Calculated properties

1. 2H-MoS2 [P63/mmc], Na on Mo's site, with the pure elements as reservoirs: HSE06 (remark: a lower state may be missing; a hybrid suits this metal reservoir poorly; not checked against measurements) defect formation energy at the valence band maximum (q = -2) 7.23 eV
2. α-GeTe, B interstitial, in the growth that favours it most, with chemical potentials relative to the elements of 0 eV for B: r2SCAN+rVV10 with HSE06 band edges (remark: a lower state may be missing; not checked against measurements) defect formation energy at the valence band maximum (q = +3) 2.05 eV, defect formation energy at the valence band maximum (q = +2) 2.55 eV, defect formation energy at the valence band maximum (q = 0) 2.71 eV, defect formation energy at the valence band maximum (q = -1) 3.01 eV, defect formation energy at the valence band maximum (q = -2) 3.30 eV, defect formation energy at the valence band maximum (q = -3) 3.73 eV
3. α-quartz SiO2 [P3221, no. 154], B incorporated on the Si sublattice, in the growth that favours it most, with chemical potentials relative to the elements of -4.7 eV for B and -6.86 eV for Si: r2SCAN with HSE06 band edges (remark: not checked against measurements) defect formation energy at the valence band maximum (q = -1) 4.60 eV, defect formation energy with E_F halfway between the VBM and CBM 0.70 eV
4. cubic In2O3, Zn incorporated on the In sublattice, on the 24d site with 6 O neighbours at a mean 2.19 Å, in the growth that favours it most, with chemical potentials relative to the elements of -2.18 eV for Zn and -2.98 eV for In: r2SCAN with HSE06 band edges (remark: not checked against measurements) defect formation energy at the valence band maximum (q = +2) 0.52 eV, defect formation energy at the valence band maximum (q = +1) 1.10 eV, defect formation energy at the valence band maximum (q = 0) 1.98 eV, defect formation energy at the valence band maximum (q = -1) 3.26 eV, defect formation energy with E_F halfway between the VBM and CBM 1.95 eV
5. tetragonal BaTiO3 [P4mm, no. 99], As incorporated on the O sublattice, on the 1b site with 2 Ti neighbours at a mean 2.05 Å, in the growth that favours it most, with chemical potentials relative to the elements of -0.18 eV for As and -4.18 eV for O: r2SCAN with HSE06 band edges (remark: the perfect host is probably unstable at 0 K; not checked against measurements) defect formation energy at the valence band maximum (q = +4) -4.00 eV, defect formation energy at the valence band maximum (q = +3) -2.58 eV, defect formation energy at the valence band maximum (q = +2) -0.14 eV, defect formation energy at the valence band maximum (q = +1) 2.08 eV, defect formation energy at the valence band maximum (q = 0) 4.41 eV, defect formation energy at the valence band maximum (q = -1) 6.77 eV
6. wurtzite CdS [P63mc, no. 186], Si interstitial, in the growth that favours it most, with chemical potentials relative to the elements of 0 eV for Si: r2SCAN+rVV10 with HSE06 band edges (remark: a lower state may be missing; an unsure finite-size correction; not checked against measurements) defect formation energy at the valence band maximum (q = +3) -0.46 eV
7. Ge-I, Br substitutional, with the pure elements as reservoirs: HSE06 (remark: an unsure finite-size correction; not converged with the cell's size; not checked against measurements) defect formation energy at the valence band maximum (q = -1) 3.61 eV
8. GeSi3 [P-4m2, no. 115], Rh incorporated on the Si sublattice, an ordered alloy, on the 1c site with 4 Si neighbours at a mean 2.36 Å, in the growth that favours it most, with chemical potentials relative to the elements of -1.72 eV for Rh and 0 eV for Si: r2SCAN with HSE06 band edges (remark: not checked against measurements) defect formation energy at the valence band maximum (q = +1) 1.68 eV, defect formation energy at the valence band maximum (q = 0) 2.18 eV, defect formation energy at the valence band maximum (q = -1) 2.96 eV, defect formation energy at the valence band maximum (q = -2) 4.52 eV, defect formation energy with E_F halfway between the VBM and CBM 2.14 eV
9. ScAl7N8 [Cm, no. 8], O incorporated on the N sublattice, an ordered alloy, on the 2a site with 3 Al + 1 Sc neighbours at a mean 1.92 Å, in the growth that favours it most, with chemical potentials relative to the elements of -4.83 eV for O and -1.96 eV for N: r2SCAN with HSE06 band edges (remark: the host itself is unstable; the chemical potentials are unsure; an unsure finite-size correction; not checked against measurements) defect formation energy at the valence band maximum (q = -3) 18.69 eV
10. 2H-WSe2 [P63/mmc, no. 194], B incorporated on the Se sublattice, in the growth that favours it most, with chemical potentials relative to the elements of -0.12 eV for B and -0.49 eV for Se: r2SCAN+rVV10 with HSE06 band edges (remark: not checked against measurements) defect formation energy at the valence band maximum (q = 0) 3.16 eV, defect formation energy at the valence band maximum (q = -1) 3.46 eV, defect formation energy with E_F halfway between the VBM and CBM 2.71 eV
11. CuAu-ordered GaAlAs2 [P-4m2, no. 115], Se incorporated on the As sublattice, an ordered alloy, in the growth that favours it most, with chemical potentials relative to the elements of -1.45 eV for Se and -0.9 eV for As: r2SCAN with HSE06 band edges (remark: not checked against measurements) defect formation energy at the valence band maximum (q = +1) -0.58 eV, defect formation energy at the valence band maximum (q = -1) 3.19 eV, defect formation energy with E_F halfway between the VBM and CBM 0.34 eV
12. HfO2 [Pca21], interstitial Pd, in the growth that favours it most, with chemical potentials relative to the elements of 0 eV for Pd: r2SCAN with HSE06 band edges (remark: a lower state may be missing; an unsure finite-size correction; not checked against measurements) defect formation energy at the valence band maximum (q = +4) -2.13 eV
13. α-Al2O3, P incorporated on the Al sublattice, in the growth that favours it most, with chemical potentials relative to the elements of 0 eV for P and -2.95 eV for Al: r2SCAN with HSE06 band edges (remark: an unsure finite-size correction; not checked against measurements) defect formation energy at the valence band maximum (q = -3) 24.79 eV, defect formation energy at the valence band maximum (q = -4) 32.03 eV
14. h-BN [P63/mmc, no. 194], Li incorporated on the B sublattice, in the growth that favours it most, with chemical potentials relative to the elements of -0.68 eV for Li and -1.77 eV for B: r2SCAN+rVV10 with HSE06 band edges (remark: not converged with the cell's size; an unsure finite-size correction; not checked against measurements) defect formation energy at the valence band maximum (q = -2) 11.44 eV
15. zinc blende AlAs [F-43m, no. 216], Co interstitial, in the growth that favours it most, with chemical potentials relative to the elements of -0.17 eV for Co: r2SCAN with HSE06 band edges (remark: a lower state may be missing; not checked against measurements) defect formation energy at the valence band maximum (q = +2) 0.98 eV, defect formation energy at the valence band maximum (q = +1) 0.64 eV, defect formation energy at the valence band maximum (q = 0) 2.47 eV, defect formation energy at the valence band maximum (q = -1) 4.45 eV, defect formation energy with E_F halfway between the VBM and CBM 1.69 eV
16. MgAl2O4 spinel, La incorporated on the Al sublattice, in the growth that favours it most, with chemical potentials relative to the elements of -1.4 eV for La and -0.17 eV for Al: r2SCAN with HSE06 band edges (remark: not converged with the cell's size; not checked against measurements) defect formation energy at the valence band maximum (q = 0) 4.46 eV, defect formation energy with E_F halfway between the VBM and CBM 4.46 eV